Simulation summary

When monoclinic Na₂BiInO₄ in P2/m is calculated with DFT (r2SCAN), the valence-band hole effective mass at an angle of 3° to a is 0.98 mₑ, the hole effective mass along [010] is 4.9 mₑ and the mh* (3° from c*) is 13 mₑ.